* Rb2Hg2SnI4 (space group I4/mmm), (101) surface, 12.5 Å film: GGA-PBEsol surface energy 0.10 J/m²
* Co1 Ir1 Ni1 Rh1(11-20) surface (space group R3m, rhombohedral), slab thickness = 7.9 Å: r2SCAN meta-GGA (remark: doubtful) surface energy 2.49 J/m²
* Mo1 Nb1 Ta1 W1(110) surface (space group F-43m, cubic), slab thickness = 4.5 Å: r2SCAN meta-GGA surface energy 2.93 J/m²
* Au2 I4 Rb1 Tl1(001) surface (space group I222, orthorhombic), slab thickness = 4.3 Å: GGA-PBEsol surface energy 0.09 J/m²